Within r²SCAN, CoSi2-contacted silicon with a type-B interface and 1/3 P occupancy of plane 2 at a doping level of 3×10²⁰/cm³ is found to have an electron barrier height of 0.236 eV, an energy depth of E_F within the slab's own electronic bands of 0.00 eV and a log₁₀(p-type contact resistivity ρ_c) of -8.49 Ω cm².